{"compound": "a-InGaZnO4 (cooling rate 3 K/ps)", "system": "O atom (bonded to 2 In and 2 Zn at 1.90 to 2.21 Å), defect-free, quenched sample 7", "method": "r2SCAN with semicore states", "remark": "such values missed their lab check; a learned potential made the glass", "NQCC C_Q for ¹⁷O [MHz]": -2.77}
{"compound": "α-quartz SiO2", "space_group": "P3221", "system": "nitrogen replacing oxygen", "method": "DD-RSH-CAM", "N–Si nearest-neighbour bond length for charge +1 [Å]": 1.81, "magnitude of the N displacement from its lattice site for defect charge +1 [Å]": 0.13, "N–Si nearest-neighbour bond length for charge 0 [Å]": 1.69, "magnitude of the N displacement from its lattice site for defect charge 0 [Å]": 0.14, "N–Si nearest-neighbour bond length for charge -1 [Å]": 1.60, "magnitude of the N displacement from its lattice site for defect charge -1 [Å]": 0.21}